rev-vdW-DF2 run on Mo(110) with an adlayer of P atoms, surface cell area 1.12 nm² finished: E_f per adsorbate at 14.3 nm⁻² (average, referenced to PH3(g) and H2(g)) = -1.37 eV, E_f per adsorbate at 15.2 nm⁻² (average, referenced to PH3(g) and H2(g)) = -1.26 eV
rev-vdW-DF2 run on AlClI2 adsorbed on Al/Co-terminated CoAl(110) (remark: this method missed its lab check; an adsorbate has partly split; some starts fell apart, so it may be short-lived) finished: adsorption energy (negative values indicate binding) = -3.53 eV, E_form using solid Al and HCl, HI and H2 gases as references = -6.33 eV
transition-state theory on optB88-vdW//r²SCAN+rVV10 (no better than guessing on published processes) run on bare W(110) vs. methylated a-SiO2 as a SiOCH model (2.8 nm⁻² Si-CH3, 1.4 nm⁻² OH), initial uptake of tetrakis(dimethylamido)hafnium after the inhibitor acetylacetone (enol) (100 Pa; a layer with a one-molecule gap in each cell wherever it stays), p_precursor = 10 Pa (remark: r2SCAN+rVV10 missed its lab check on sticking probabilities; first steps on ideal surfaces, not a film's selectivity; one patch of a glass that a learned potential made; the slab may have a lower form; this approach missed its lab check on selectivity; uptake on SiOCH may be too high; uptake on W(110) is rough) finished: orders of magnitude by which uptake on W(110) is faster than on SiOCH at 150 °C = -3.6, orders of magnitude by which uptake on W(110) is faster than on SiOCH at 250 °C = -4.9, orders of magnitude by which uptake on W(110) is faster than on SiOCH at 350 °C = -5.8
r2SCAN run on the Σ11 (332)[1-10] symmetric tilt grain boundary in fcc Ag (remark: not checked against measurements) finished: W_sep = 1.55 J m⁻²